{"compound": "TaNb2V3N6", "space_group": "P-6", "method": "PET-OMat-S (machine-learned potential)", "elastic stiffness c44 [GPa]": 166.2, "maximum zone-centre phonon frequency ω_max of the modelled cell [cm⁻¹]": 699.7, "mixing energy relative to TaVN2 and NbVN2 in the P-6 structure [meV per atom]": 6.537}